DFT results

Crystal; Case; Method; Remark; Infrared intensity (per cell, field normal to the surface) [km/mol]
(101) surface of α-cristobalite SiO₂ with 4.9 Q³ silanols/nm²; "band of the O-C stretch of CH3 bonded to O (the 3rd highest in wavenumber of 3 such; one mode per cell) at the reacting site before the step O-Hf(OMe)3* + H2O → O-Hf(OH)(OMe)2* + MeOH (earlier: Hf(OMe)4 monomer binds at O-H and loses OMe as MeOH), simulation cell of 1.6 nm²"; PBEsol; not checked against measurements; 3.3